Simulation summary

When orthorhombic radium chromium nitride (RaCrN2) [Cmce, orthorhombic] is calculated with HSE06, the calculated least direct gap is 0.59 eV.
When orthorhombic tantalum iodide (Ta3I7) [Cmce, orthorhombic] is calculated with HSE06, the calculated least direct gap is 1.30 eV, the calculated band gap with spin-orbit coupling is 1.24 eV and the calculated least direct gap with spin-orbit coupling is 1.28 eV.
When monoclinic sodium strontium technetium oxide (Na3Sr2TcO6) [C2/m, monoclinic] is calculated with HSE06, the calculated least direct gap is 1.93 eV.
When CaLa2VO6 [P21/c] is calculated with HSE06, the calculated least direct gap is 2.81 eV.
When tetragonal KGe2Cl5 [I4/mcm, tetragonal] is calculated with HSE06, the calculated least direct gap is 3.62 eV and the calculated band gap with spin-orbit coupling is 3.49 eV.
When hexagonal Tl3PO3S [P63, hexagonal] is calculated with HSE06, the calculated least direct gap is 3.26 eV, the calculated band gap with spin-orbit coupling is 2.92 eV and the calculated least direct gap with spin-orbit coupling is 3.08 eV.
We ran HSE06 on Na3SmY2S6 [C2/m] (remark: 4f levels left out) and found that its calculated least direct gap is 3.55 eV.
When Rb2NpPuO6 [Fm-3m] is calculated with HSE06, the calculated least direct gap is 2.98 eV.
When monoclinic C22H27Cl2NSn [C2, monoclinic] is calculated with HSE06, the calculated least direct gap is 5.28 eV, the calculated band gap with spin-orbit coupling is 5.25 eV and the calculated least direct gap with spin-orbit coupling is 5.28 eV.
We ran GW (G₀W₀@r²SCAN) on tetragonal MgGa2SiAs4 [I-42m, tetragonal] and found that its calculated least direct gap is 1.72 eV, its quasiparticle weight at valence top is 0.77, its quasiparticle weight at conduction bottom is 0.79, its calculated band gap with spin-orbit coupling is 1.66 eV and its calculated least direct gap with spin-orbit coupling is 1.66 eV.
When orthorhombic LaCe3O4Br4 [Amm2, orthorhombic] is calculated with HSE06, the calculated least direct gap is 3.31 eV.
When tetragonal CuPSe3 [P42/mnm, tetragonal] is calculated with HSE06, the calculated least direct gap is 1.54 eV and the calculated band gap with spin-orbit coupling is 1.47 eV.
We ran HSE06 on La5InSe8 [I-4] and found that its calculated least direct gap is 1.67 eV and its calculated band gap with spin-orbit coupling is 1.26 eV.
When orthorhombic lithium yttrium hafnium sulfide (LiYHfS4) [Imma, orthorhombic] is calculated with HSE06, the calculated least direct gap is 2.25 eV, the calculated band gap with spin-orbit coupling is 2.23 eV and the calculated least direct gap with spin-orbit coupling is 2.23 eV.
When rhombohedral cobalt rhodium oxide (Co5RhO8) [R-3m, rhombohedral] is calculated with HSE06, the calculated least direct gap is 3.04 eV.
When trigonal barium lead osmium oxide (BaPbOsO6) [P312, trigonal] is calculated with HSE06, the calculated least direct gap is 1.36 eV, the calculated band gap with spin-orbit coupling is 0.94 eV and the calculated least direct gap with spin-orbit coupling is 1.02 eV.